DFT results

[PBE+U] Li3MnNi4O8 (space group C2/m): ΔH_f = -1.66 eV per atom
[PBEsol] Ru2Co3Ni3 (space group P-4m2): ΔH_f = 0.15 eV per atom
[PBE] BaAl2HfO6 (space group R32) (remark: doubtful: it includes the strain energy of another functional's geometry): ΔH_f = -2.79 eV per atom
[MACE-MPA-0 (machine-learned potential)] ScPb2TaO6 (space group Pmm2), Pmm2 order with 67% unlike pairs: ΔH_f = -2.51 eV per atom
[WC] RuFeSe4 (space group P2/m): ΔH_f = -0.38 eV per atom
[PBEsol] ordered PdGe0.5Si0.5 (space group P2_1/m) (remark: doubtful: it includes the strain energy of another functional's geometry): ΔH_f = -0.55 eV per atom
[PET-OMat-S (machine-learned potential)] Ge2SSe (space group R-3m): ΔH_f = -0.20 eV per atom
[PBEsol] Ba2SrHf3O9 (space group Cmmm) (remark: doubtful): ΔH_f = -3.48 eV per atom
[LDA] Li2ScSbS4 (space group C2/m) (remark: doubtful: it includes the strain energy of another functional's geometry): ΔH_f = -1.35 eV per atom
[SCAN] Pb2RuHfO6 (space group I4/m) (remark: doubtful: it includes the strain energy of another functional's geometry): ΔH_f = -1.98 eV per atom
[PBEsol] wurtzite GaSb (space group P63mc): ΔH_f = -0.11 eV per atom [observed: GaSb (zincblende, F-43m): formation enthalpy = -43.9 kJ/mol (300 K)]
[PET-MAD-S 1.6 (machine-learned potential)] Ag2AuBi (space group F-43m): ΔH_f = 0.11 eV per atom